Calculated properties

| Compound | Symmetry | System | Theory | Result |
|---|---|---|---|---|
| Hf2ZrNbO8 | Pmm2 | +2.4% biaxial strain in the (010) plane | DFT (LDA) | lattice parameter along the a axis 3.611 Å; unit-cell parameter b 3.464 Å; cell parameter along the c axis 10.32 Å; density 8.610 g/cm³; average distance from each atom to its closest neighbor 2.035 Å; shortest center-to-vertex distance in the Hf coordination polyhedron 2.029 Å |
| NbW2Mo3 | C2/m | -0.8% biaxial strain in the (001) plane | DFT (LDA) | lattice parameter along the a axis 9.861 Å; unit-cell parameter b 3.112 Å; cell parameter along the c axis 6.309 Å; density 13.52 g/cm³; average distance from each atom to its closest neighbor 2.694 Å; shortest center-to-vertex distance in the Mo coordination polyhedron 2.681 Å |
| PtNiGeSi | P2_1/m | - | DFT-PBEsol | lattice parameter along the a axis 5.308 Å; unit-cell parameter b 3.543 Å; cell parameter along the c axis 5.992 Å; density 10.45 g/cm³; average distance from each atom to its closest neighbor 2.361 Å; β (conventional cell) 90.12 deg |
| Pd2Cu2InSnBi2 | P3m1 | - | DFT-r2SCAN | lattice parameter along the a axis 4.216 Å; cell parameter along the c axis 10.74 Å; density 9.954 g/cm³; average distance from each atom to its closest neighbor 2.689 Å; shortest center-to-vertex distance in the Bi coordination polyhedron 2.762 Å; longest Bi–X distance (X = first-shell neighbor) 2.833 Å |